Computed values

Compound	System	Theory	Remark	C_Q (e²qQ/h) of ¹⁷O [MHz]
amorphous InGaZnO4 with a low mass density of 5.24 g cm⁻³	O atom (bonded to 3 In; 3.49 Å from the defect) at an O vacancy holding two H (charge 0; as two H on metals; the missing O was bonded to 2 In and 1 Ga; nearest metals Ga at 1.8 Å, In at 2.3 Å, In at 2.4 Å, Ga at 3.2 Å and Ga at 3.4 Å)	LAK on r²SCAN geometries	such values missed their lab check; a learned potential made the glass	5.18